With MS2, we obtain for ordered Hf₀.₅Zr₀.₅As₀.₅P₀.₅ (P6₃mc) an atomic volume of 18.8 Å³/atom. With LDA, we obtain for Mo7Ir (Pm-3) an atomic volume of 15.0 Å³/atom. With GGA-PBEsol, we obtain for ZnPbSn2S2Se2 (P2/m) an atomic volume of 23.9 Å³/atom. Calculations on VTi₃C₃N (Amm2) with GFN1-xTB (tight binding) yield an atomic volume of 9.1 Å³/atom. With HISS, we obtain for Ta2NbC2N (Cm) an atomic volume of 11.0 Å³/atom. Calculations on ordered LiIn₀.₅Al₀.₅Se₁.₅S₀.₅ (P1) with r²SCAN yield an atomic volume of 23.8 Å³/atom. Calculations on Al₃Ir₃TiHf₂Mg₃ (Imm2) with r²SCAN yield an atomic volume of 15.9 Å³/atom. With r²SCAN, we obtain for inverse Heusler Mn2RuSn (F-43m) (-1.5% biaxial strain in the (111) plane) an atomic volume of 15.4 Å³/atom.